First-principles data

According to DFT-r2SCAN, In2C3N6 (R-3c, #167) (300 K) has a median phonon MFP for thermal transport of 59 nm, a v_median of heat-carrying phonons of 2.7 km/s and a median τ of heat-carrying phonons of 16 ps.

According to DFT-r2SCAN, Sn4Cu3SrO12 (Im-3, #204) (300 K) has a median phonon MFP for thermal transport of 97 nm, a v_median of heat-carrying phonons of 3.5 km/s and a median τ of heat-carrying phonons of 21 ps.